DFT results

triclinic AgCu₂AsO₄ (P1, No. 1)
functional: r2SCAN+rVV10
formation energy: -0.86 eV per atom